DFT results

Crystal, Space group, Method, Remark, Bulk modulus [GPa]
YZrB4, P6/mmm, PET-MAD-S 1.6 (machine-learned potential), -, 150
Pd2ZnIn2, No. 127, PBEsol, -, 119
PdP2S6, C2, PET-MAD-S 1.6+D3(BJ) (machine-learned potential), -, 32
Zr5VRu4, No. 123, SevenNet-0 (machine-learned potential), not the ground state, 170